[DFT-HSE06] orthorhombic Rb2ZrBr3Cl3 (space group #42) (remark: doubtful: the cell and its end members may not have kept one structure): mixing enthalpy with respect to Fm-3m Rb2ZrBr6 and Fm-3m Rb2ZrCl6 = 2.103 meV/atom
[MS1] tetragonal Rb2ZrBrCl5 (space group #107): mixing enthalpy with respect to Fm-3m Rb2ZrBr6 and Fm-3m Rb2ZrCl6 = 1.867 meV/atom